DFT results

* tetragonal Al5P3Sb2 (space group I-4m2), (100) surface, thickness t = 8.1 Å: PBE electron affinity 4.41 eV
* zinc-blende GaBi (space group F-43m), (110) surface, 9.0 Å film: PBEsol electron affinity 4.00 eV
* 4H-tin disulfide, isolated sheet, 3L: PBE+D3(BJ) electron affinity 5.31 eV [measured: SnS2 (P-3m1): electron affinity = 4.16 eV (single crystal, 300 K, slight surface contamination, possible band bending, XPS and IPES)]
* cubic NaLiSe (space group F-43m), (110) surface, thickness t = 18.4 Å: PBE (remark: doubtful: the cells may differ in a second way, such as a distortion that only some of them made, so their differences needn't come from the stated change) electron affinity 2.16 eV
* rhombohedral GeBiSbTe4 (space group R3m), isolated sheet, 1-layer: HSE06 (remark: doubtful) electron affinity 4.18 eV
* tetragonal Pb2SSe (space group P4mm), (110) surface, thickness t = 15.3 Å: HSE06 electron affinity 3.48 eV
* Y2ScGaN4 (space group Cm), (010) surface, 8.1 Å film: rev-vdW-DF2 electron affinity 3.10 eV
* WMoSe4 (space group Pmmn), sheet, 2 layers: LDA electron affinity 4.15 eV
* tetragonal barium zirconate (BaZrO3) (space group I4/mcm), (100) surface, thickness t = 11.9 Å: PBE0@PBE electron affinity 1.38 eV
* rhombohedral TiSiC2 (space group R3m), (11-20) surface, thickness t = 4.8 Å: HSE06 electron affinity 3.71 eV
* beta-quartz-type beryllium fluoride, (10-11) surface, thickness t = 6.6 Å: PBEsol electron affinity 2.64 eV
* ScAlN2 (space group P4/mmm), (110) surface, 8.6 Å film: HSEsol electron affinity 1.76 eV
* orthorhombic Al3As2Sb (space group Imm2), (010) surface, thickness t = 18.8 Å: PBE electron affinity 4.24 eV
* trigonal SiGe (space group P3m1), (11-20) surface, slab thickness 4.0 Å, H-passivated: LDA electron affinity 3.10 eV
* rhombohedral GeSb2Se2Te2 (space group R3m), isolated sheet, 1-layer: LDA (remark: doubtful) electron affinity 5.58 eV
* orthorhombic K2PdO2 (space group Immm), (010) surface, thickness t = 10.5 Å: LDA electron affinity 2.21 eV
* orthorhombic aluminum hydride (AlH3) (space group Pnnm), (010) surface, thickness t = 3.7 Å: PBE electron affinity 2.94 eV
* monoclinic AlNbN2Br2 (space group Pm), isolated sheet, 1-layer: PBE+D3(BJ) electron affinity 4.38 eV
* trigonal palladium thiophosphate (Pd3P2S8) (space group P-3m1), isolated sheet, 2L: vdW-DF electron affinity 4.59 eV
* SrCaGe (space group Pnma), (001) surface, 18.4 Å film: HSE06@PBE electron affinity 2.24 eV
* aluminum antimonide (AlSb), (110) surface, thickness t = 8.8 Å: rVV10 electron affinity 4.04 eV [measured: electron affinity = 3.65 eV (single crystal, (110) face, photoelectric threshold minus gap)]
* TiC (space group P63/mmc), (0001) surface, 4.3 Å film: rVV10 electron affinity 3.77 eV
* monoclinic Mg5ZnO6 (space group C2/m), (100) surface, thickness t = 19.2 Å: PBE electron affinity 1.94 eV
* Bi3SbTe6, neutral Te vacancy (V_Te) (site 5 of 6) in a sheet, periodic cell with 20 atoms: PBE (remark: doubtful) electron affinity 4.23 eV
* GaS (space group R-3m), sheet, 3 layers: PBE+D3 electron affinity 4.01 eV
* Ga2AlAs3 (space group P3m1), (11-20) surface, 8.0 Å film: r²SCAN electron affinity 4.00 eV
* Hg5SSe2Te2 (space group R3m), (11-20) surface, 6.6 Å film: PBE electron affinity 4.16 eV
* WMoO6 (space group Pmc21), sheet, 2 layers: HSE06@PBE (remark: doubtful) electron affinity 7.73 eV
* monoclinic SrLaI4 (space group C2/c), (001) surface, thickness t = 6.2 Å: PBE electron affinity 2.59 eV
* monoclinic AlGaO3 (space group C2/m), (100) surface, thickness t = 11.8 Å: HSE06@PBE electron affinity 3.44 eV
* GeSiO4 (space group P-421m), (100) surface, 8.7 Å film: HSE06 electron affinity 5.05 eV
* tetragonal RbInS2 (space group I-42d), (110) surface, thickness t = 7.8 Å: PBEsol electron affinity 2.77 eV